Task: estimate the r2SCAN with semicore states result for a Ga atom (bonded to 4 O at 1.82 to 1.84 Å) in amorphous InGaZnO4 (defect-free, quenched sample 7) (remark: such values missed their lab check; a learned potential made the glass).
Answer: quadrupole coupling C_Q of ⁷¹Ga -5.6 MHz